{"compound": "Fe3PdPt2", "space_group": "Cmmm", "method": "r2SCAN+rVV10, from the Fermi surface", "average plasma frequency ω_p [eV]": 6.29}
{"compound": "BaAu2", "space_group": "P6/mmm", "method": "r2SCAN+rVV10, from the Fermi surface", "average plasma frequency ω_p [eV]": 4.19}